Calculated properties

Formula; Symmetry; Method; ρ_calc [g cm⁻³]; Signed distance to the hull of all other phases (positive above) [meV/atom]; Cohesive energy per atom [eV per atom]; Total DOS at the Fermi energy [per eV per atom]; measured
CuSe; R-3m, No. 166; DFT (r2SCAN); 5.77; 89; 3.31; 0.83; "CuSe (P63/mmc): cohesive energy = 603 kJ/mol (heats of formation); CuSe (klockmannite, P63/mmc): density = 6.128 g/cm³ (298 K, X-ray cell volume)"
Sn2CuNb4Si; I4/mcm, No. 140; DFT (r2SCAN); 8.37; -26; 5.48; 0.32; -